First-principles data

Hg replacing Ti (Hg_{Ti}) in tetragonal strontium titanium trioxide (charge -1, spin 1/2, about C1 symmetry, nucleus: Sr with 11 O at 2.54 to 2.91 Å, 3.41 Å from the atom with the most spin, mean of 2 alike) was studied in DD-PBE0 on HSE06 geometries (remark: this charge is never the stable one; some of the distortion may be the host's own), where its ⁸⁷Sr QCC (eQV_zz/h) equals -14.3 MHz and its N↑ − N↓ in the atom's Voronoi cell equals -0.002 electrons.
Within CCSD(T)//ωB97X-D3(BJ), electron attachment to isolated Sn(OH)(Me-amd) followed by cleavage to the Sn(OH)⁻ anion and neutral Me-amd (Me-amd: N,N'-dimethylacetamidinato) (remark: not checked against measurements) is found to have a 0 K thermochemical threshold energy of 2.72 eV.
Within PBEsol on r2SCAN geometries, Li diffusion via vacancies in niobium(III) nitride [P6̄m2] (Nb sublattice, paired with V_Nb, rich limits at the elemental references or the onset of spontaneous vacancy formation, other compounds not considered) (remark: the same calculation in r2SCAN missed its lab check; diffusion in real samples may be far faster) is found to have an activation energy of diffusion with equilibrium vacancies, Nb-rich of 5.40 eV and an activation energy of diffusion with equilibrium vacancies, N-rich of 2.74 eV.
V_O near the a-ZrO₂/a-SiO₂ interface (z = 1.4 Å into a-SiO₂ (z = 0 at interface 2), bonding neighbors: 2 Si, 1 Zr, E_F = 0 at the a-ZrO₂ VBM, O₂ molecules as chemical potential reference) was studied in HISS (remark: one site in one model; not converged with the cell's size; not checked against measurements), where its E^f (q = -1) equals 11.82 eV.
Within G0W0 from r2SCAN + r2SCAN relaxation energies, W at an interstitial site (Wᵢ) in rhombohedral barium metatitanate (remark: a lower state may be missing; spin-orbit coupling matters here, and is left out; less sure for a partly filled d or f shell; an unsure finite-size correction; the host's gap is unsure; the guest may have taken a host atom's site; not converged with the cell's size; not checked against measurements) is found to have a (6+/5+) level relative to the valence band maximum of 2.27 eV.
Within r2SCAN on HSE06 geometries, the Al–Al complex (Al_{Si}–Al_{Si}) in β-trisilicon tetranitride (charge -1, spin 1/2, about Cs symmetry, nucleus: Si with 4 N at 1.69 to 1.75 Å, 4.4 Å from the atom with the most spin, mean of 2 alike) is found to have a N↑ − N↓ in the atom's Voronoi cell of 0.000 electrons.
CF₃C(O)O(ads) → CF₃CO(ads) + O(ads) on the Rh(100) surface was studied in rev-vdW-DF2 (remark: not checked against measurements), where its ΔE_rxn (species adsorbed separately) equals -0.25 eV.
Within LAK on r2SCAN geometries, an O atom (bonded to 2 In and 2 Zn; 2.61 Å from the defect) (the lower in coupling of 2 such) at interstitial H (charge -1; as H on metal; nearest metals In at 1.9 Å, In at 2.0 Å, Zn at 2.3 Å, Zn at 2.8 Å and In at 3.2 Å) in amorphous In-Ga-Zn oxide (In:Ga:Zn = 3:1:2) (remark: such values missed their lab check; a learned potential made the glass; usually not the lowest form at this charge) is found to have a ¹⁷O QCC (C_Q) of -1.81 MHz.
Within r²SCAN, a (110) slab of ruthenia [P4₂/mnm] (rutile phase, relaxed 1×1 slab, thickness 15.8 Å, interlayer spacing at the cut 0.70 Å, O termination on both faces, Ru at a depth of 1.07 Å from the outermost atom) is found to have an atomic displacement along the outward surface normal from the bulk-truncated position of 0.10 Å, an in-plane displacement from the bulk position of 0.00 Å, a QTAIM atomic charge of 1.90 e and a minimum Ru-O distance of 1.889 Å.
W replacing Al (W_{Al}) in ordered Ga₀.₂₅Al₀.₇₅P [P4̄3m] (atomically ordered alloy) was studied in r²SCAN (remark: this charge state isn't settled), where its Bader charge on W for defect charge state q = -1 equals 0.88 e.
Within PBE0-D3(BJ)/SMD//B3LYP-D4, HF₂⁻-induced rupture of the Ge–Ge bond in the model germanium cluster GeH(GeH₃)₂-GeH₃ in water with NH₄⁺ present (3 more waters included explicitly, 1 mol dm⁻³ etchant with its components already associated, proceeds directly with no adduct) (remark: this method missed its lab check; no saddle was found, so a constrained structure stands in for it) is found to have a Gibbs energy at 25 °C of transition state 1 (Ge–F formation with Ge–Ge scission) with respect to the infinitely separated reactants of 163.6 kJ mol⁻¹.
A Ga atom (neighbours O at 1.79, 1.83, 1.89 and 1.94 Å; nearest metal Zn at 2.89 Å; 6.19 Å from the defect) at an O vacancy holding one H (charge 0; as H on metal; the missing O was bonded to 1 Ga and 2 Zn; nearest metals Ga at 1.7 Å, Zn at 2.8 Å, Zn at 2.8 Å, In at 3.0 Å and In at 3.6 Å) in low-density amorphous InGaZnO₄ (4.75 g/cm³) was studied in LAK on r2SCAN geometries (remark: a learned potential made the glass; this form is never the stable one in HSE06), where its s-orbital spin population in the atom's PAW sphere equals 0.005 electrons, its l = 1 projected spin population in the atom's PAW augmentation sphere equals 0.004 electrons and its atomic d spin population ρ_d within the PAW radius equals 0.001 electrons.
The W–O complex (W_{Hf}–Oᵢ) in m-hafnium(IV) oxide (charge +1, spin 1/2, about C1 symmetry, nucleus: O with 2 O at 2.03 to 2.25 Å and 3 Hf at 2.11 to 2.36 Å, part of the defect and with the most spin) was studied in r2SCAN on HSE06 geometries (remark: this charge is never the stable one; in a test radical the isotropic part was over 25% off the all-electron value), where its ¹⁷O A_iso equals -89.4 MHz and its electron–nuclear dipolar coupling constant T for ¹⁷O (A∥ = A_iso + 2T) equals -91.4 MHz.
Si–Sb bond cleavage in Si(OH)₃–SbH₂ (cluster model of Sb-doped Si) by aqueous OH⁻ (extra explicit waters: 3, etchant: 1 M, mechanism: associative) was studied in ωB97M-V/SMD//B3LYP-D4 (remark: this method missed its lab check), where its relative Gibbs energy of the pre-reactive complex (25 °C, separated reactants as zero) equals -13.5 kJ mol⁻¹, its G_rel of the 1st TS (forming Si–O bond, 25 °C, zero at separated reactants) equals 37.7 kJ mol⁻¹, its free-energy difference at 25 °C (first intermediate, an adduct, minus separated reactants) equals -2.3 kJ mol⁻¹, its free energy of intermediate 2, with the bond cleaved and a new group on the centre, relative to the isolated reactants at 25 °C equals -70.4 kJ mol⁻¹, its Gibbs energy ΔG of transition state 3 (hydrogen transfer step) with respect to infinitely separated reactants at 25 °C equals -31.8 kJ mol⁻¹ and its Gibbs energy ΔG of the post-reactive complex relative to the reactants at infinite separation (25 °C) equals -91.7 kJ mol⁻¹.
Within r²SCAN, an O atom (bonded to 2 In and 2 Zn; 3.70 Å from the defect) at an O vacancy (charge +2; the missing O was bonded to 3 In; nearest metals In at 1.9 Å, In at 2.2 Å, In at 2.5 Å, In at 3.0 Å and In at 3.2 Å) in amorphous ternary oxide containing indium and zinc in a mole ratio of 2 to 1 (remark: not checked against measurements; a learned potential made the glass; without the cell's charged background, about 0.2 eV higher per unit of positive charge; with the core hole its sign may differ) is found to have an initial-state O 1s core-level shift (CLS) from the mean O binding energy in the defect-free film of 0.64 eV and an initial-state contribution to the O 1s binding energy shift, referenced to the same atom with no defect present of 0.01 eV.
gaseous InMe(nBu) (name: butyl(methyl)indium) was studied in G0W0@ωB97X-D3(BJ)//ωB97X-D3(BJ) (remark: not checked against measurements), where its binding energy of occupied level 13, counted from the highest, with levels of like energy grouped equals 18.7 eV, its binding energy of occupied level 14, counted from the highest, with levels of like energy grouped equals 20.7 eV, its binding energy of occupied level 15, counted from the highest, with levels of like energy grouped equals 21.3 eV, its binding energy of occupied level 16, counted from the highest, with levels of like energy grouped equals 22.9 eV, its binding energy of occupied level 17, counted from the highest, with levels of like energy grouped equals 23.6 eV and its binding energy of occupied level 18, counted from the highest, with levels of like energy grouped equals 23.7 eV.
Within r²SCAN, P trapped at a vacancy of Ti in Ti2AlC [P63/mmc] (P next to 5 Ti and 7 Al, one Al atom moved from its own site to a site of Ti, including the vacancy's formation, P taken from PH3 with release of H2, removed Ti referred to the pure element) (remark: not checked against measurements) is found to have a dissolution energy neglecting zero-point vibrations of 1.26 eV and a heat of solution with zero-point correction of 1.05 eV.
Ag replacing In (Ag_{In}) in bixbyite diindium trioxide (most stable configuration of each charge state) was studied in HSE06 (remark: not checked against measurements), where its acceptor ionization energy (0/−) equals 1.93 eV, its d(E_T − E_V)/dp, 0/-1 level equals 19 meV/GPa and its pressure derivative of the (0/-1) level depth below the conduction-band minimum equals 18 meV/GPa.
Within r2SCAN+rVV10 in VASP, Ta(NMe2)5 adsorbed on fluorinated bixbyite Y2O3(111), with 3.1 bridging F per nm² (undissociated, 0.52 molecules/nm²) (remark: not checked against measurements) is found to have an adsorption energy (negative if bound) of -1.40 eV.
the reaction CoCp(CO)2* → Co(cyclo[CCHCHCHCH])(CO)2* + H* on Co/Si-terminated CoSi(100) precovered with 1.9 (Cp) per nm² (simulation cell of 1.56 nm² in the surface plane) was studied in r2SCAN+rVV10//rev-vdW-DF2 (remark: the same calculation in rev-vdW-DF2 missed its lab check on clean surfaces' barriers; the energy of spin polarization is rev-vdW-DF2's; an adsorbed state may be short-lived; the slab's lower magnetic state isn't used), where its energy barrier for the surface reaction from the adsorbed initial state equals 0.33 eV.
Within LAK on r2SCAN geometries, a Ga atom (bonded to 4 O; 3.56 Å from the defect) at interstitial H (charge +1; as a hydroxyl; nearest metals Ga at 2.4 Å, Ga at 2.5 Å, Ga at 2.8 Å, Ga at 3.0 Å and Ga at 3.1 Å) in non-crystalline Ga₂O₃ (remark: such values missed their lab check; a learned potential made the glass; includes a lasting rearrangement of the glass) is found to have a quadrupole interaction constant C_Q of the ⁷¹Ga nucleus of 22.0 MHz.
a free-standing (001) film of 6 cation layers cut from monoclinic (P21/c) ZrO2 (2×1 cell, bare, doped with 1 La for Zr and 1 F for O per 54 Å² cell, dopants in the middle layers) was studied in r2SCAN+rVV10 (remark: not checked against measurements; the k-mesh can miss a band edge), where its E_vac − E_VBM averaged over both surfaces equals 8.12 eV, its EA (average of both surfaces) equals 3.84 eV and its calculated band-gap energy (counting any surface states) equals 4.28 eV.
Within r²SCAN, an O atom (bonded to 2 In, 1 Ga and 1 Zn; 3.20 Å from the defect) at an O vacancy (charge +2; the missing O was bonded to 4 In; nearest metals In at 2.1 Å, In at 2.4 Å, In at 2.4 Å, In at 2.7 Å and In at 3.6 Å) in amorphous In-Ga-Zn oxide (In:Ga:Zn = 10:1:1) (remark: not checked against measurements; a learned potential made the glass; without the cell's charged background, about 0.2 eV higher per unit of positive charge; with the core hole its sign may differ) is found to have an initial-state O 1s core-level shift (CLS) from the mean O binding energy in the defect-free film of 0.79 eV and an initial-state contribution to the O 1s binding energy shift, referenced to the same atom with no defect present of 0.35 eV.
CH₂OH adsorbed on the Mo(321) surface precovered with 10.8 × 10^14 F atoms/cm² (simulation cell of 1.11 nm² in the surface plane) was studied in rev-vdW-DF2 (remark: this method missed its lab check on clean surfaces), where its formation energy E_f with respect to gaseous CH₄, H₂O and H₂ equals 1.38 eV and its E_ads − E_ads(clean surface), positive if weaker equals 1.08 eV.
Within HSE06 on r2SCAN+rVV10 geometries, planar-constrained hexagonal h-AlN with 33.3% of the cations replaced by Y (-1% biaxial strain relative to the wurtzite phase's (0001) plane, one Al₃₂Y₁₆N₄₈ SQS cell) (remark: this method missed its lab check) is found to have a calculated band-gap energy (counting any defect levels) of 2.98 eV.
hydrogen interstitial defect in amorphous In-Mg-Zn oxide of metal composition In:Mg:Zn = 3:1:2 was studied in r²SCAN (remark: a learned potential made the glass; not checked against measurements; leaves out levels buried in the valence band; some of its traps are shallow in r2SCAN, and may ionise in a larger cell), where its σ across sites of the filled Kohn–Sham defect level (charge -1), hydroxyl with a trapped electron pair equals 0.25 eV.
a single platinum adatom supported on monolayer PtSe₂ in the 1T phase (prior to any reaction with the substrate) was studied in HSE06+D3(BJ)//r2SCAN+rVV10 (remark: the same calculation in r2SCAN+rVV10 missed its lab check; rests on an intact structure that is metastable against reacting with the surface), where its E_bind vs. free atom (> 0 if bound) equals 2.92 eV.
A surface Al atom (bonded to 3 O, and to 2 O of the adsorbate; 0.5 Å below the adsorbate-free surface's top heavy atom) beside reacted acetylacetone (enol) (split into C5H7O2 (on Al) and H (on O)) on clean surface of Al₂O₃ in the amorphous phase (at a coverage of 0.90/nm²) was studied in r2SCAN on r2SCAN+rVV10 geometries (remark: one small patch, and a learned potential made the glass; other products may be lower), where its initial-state Bader charge of Al (no core hole) equals 2.51 e and its Al Bader charge (core-hole state, incl. hole charge) equals 2.99 e.
Within ωB97M-V//ωB97X-D3(BJ), the oxidative addition Mo(CH₂CHCHCH₂)₂(g) + Si₂H₆(g) → Mo(CH₂CHCHCH₂)₂(SiH₃)₂(g) (remark: this method missed its lab check on activation energies) is found to have an activation enthalpy ΔH‡ at 298 K for the triplet pathway from isolated reactants of 24.4 kJ mol⁻¹.
Mg-doped SiGe (F-43m, 7.3×10²⁰ cm⁻³, 3.12% of Si sites substituted) (atomically ordered alloy, neutral dopants on a regular lattice, r2SCAN cell of the dopant-free crystal, SOC off) was studied in HSE06 on r2SCAN geometries (remark: not checked against measurements; unreliable, as the coarse k-mesh may polarize the carriers falsely; its carriers are neither clearly free nor bound), where its CBM spin splitting (minority − majority) equals 0.014 eV.
Ga replacing Si neighboring vanadium replacing Si in 4H-carborundum [P6₃mc] (Si(h) and Si(k) sites, total magnetization 0 μ_B (q = 0) and 1 μ_B (q = -1)) was studied in HSE06, where its configuration coordinate displacement ΔQ for the 0/-1 transition equals 0.63 amu^½ Å and its largest atom displacement on changing charge state, 0/-1 equals 0.07 Å.
An O atom (bonded to 2 In and 2 Zn; 2.96 Å from the defect) at an O vacancy holding two H (charge 0; as two H on metals; the missing O was bonded to 1 In and 2 Zn; nearest metals Zn at 1.9 Å, In at 2.1 Å, Zn at 2.1 Å, Zn at 2.8 Å and Zn at 3.0 Å) in amorphous In-Ga-Zn oxide (In:Ga:Zn = 5:1:6) was studied in r²SCAN (remark: such values missed their lab check; a learned potential made the glass; includes a lasting rearrangement of the glass), where its ¹⁷O QCC (C_Q) equals 4.15 MHz and its quadrupole asymmetry parameter η equals 0.88.